First-principles data

substitutional Mo impurity at a lattice site 4.4 Å beneath the (110) surface of W by r²SCAN+rVV10 on rescaled rev-vdW-DF2 geometries (remark: the same calculation in rev-vdW-DF2 missed its lab check on pure metals) => Mo-for-W substitution energy vs. solid molybdenum and tungsten -0.03 eV